Calculated properties

W-Rh-Al compound W₂RhAl₅ (P4/mmm, No. 123) by PBE => cell volume per atom 15 A^3/atom